Simulation summary

When the reaction O-H* + Ru(dmbd)(CO)3 → O-Ru(CO)3(dmbd·H)* (Ru(dmbd)(CO)3 = tricarbonyl(2,3-dimethylbutadiene)ruthenium) at a full inhibitor layer of (dimethylamino)trimethylsilane (bound by SiMe3(NMe2) + H* → SiC3H9* + C2H7N; 0.7 per nm²) on methylated amorphous SiO$_2$ with 2.8 Si-CH$_3$/nm² and 1.4 OH/nm² (model of SiOCH) (in-plane cell area 1.45 nm², pressure of the gas 10 Pa) is calculated with transition-state theory on ωB97M-V//r²SCAN+rVV10 (remark: not checked against measurements; an unconfirmed saddle; one patch of a glass that a learned potential made; the product can fall back, so it assumes a further step that takes 1 s; the slab may have a lower form; with estimated vibrations), the common logarithm of the net per-site reaction rate in s⁻¹ at 150 °C, competition from other reactions ignored is -18.4, the common logarithm of the net per-site reaction rate in s⁻¹ at 250 °C, competition from other reactions ignored is -17.0 and the common logarithm of the net per-site reaction rate in s⁻¹ at 350 °C, competition from other reactions ignored is -16.7.